We ran r²SCAN+rVV10 on the ligand transfer F* + GaCl3 → Cl* + GaFCl2, which hands Cl to a top Zr atom (originally bonded to 5 F and 3 O) on F-terminated m-ZrO2(-111) (18.0 F nm⁻²) (1.33 nm² cell) (remark: other bonds change too; the starting site has a lower form; the surface is metastable, as it has a lower form) and found that its q_Bader(Zr, reacting atom) at the TS is 2.72 e, its q_Bader(F, reacting atom) at the TS is -0.75 e, its q_Bader(Ga, reacting atom) at the TS is 1.82 e and its q_Bader(Cl, reacting atom) at the TS is -0.59 e.